DFT results

1. substitutional Mn (for Sc) at the Al3Sc(111)/Si-terminated cubic SiC(111) (3C) coincidence interface, areal solute density 1/1.16 nm⁻², commensurate 4:13 surface cells, θ = 13.9°, ε(SiC) = 4.1%, 4.1%: r2SCAN meta-GGA (remark: not checked against measurements; an idealized interface, with no sites tried inside the SiC; the conductor would break within itself first; includes a transfer of charge that parted faces wouldn't have) free-surface segregation energy from a substitutional site in bulk Al3Sc (negative if bound) (solute on the SiC fracture surface) 0.75 eV